{"compound": "TaV3O8", "space_group": "Cmmm, No. 65", "system": "under biaxial strain of +0.8% in the (100) plane", "method": "PBE", "maximum local spin moment [Bohr magnetons]": 1.335}
{"compound": "Al3PAs2", "space_group": "Imm2", "system": "-1% uniaxial strain along [010]", "method": "PBEsol+SOC", "hole effective mass (harmonic mean over directions) [m0]": 0.270}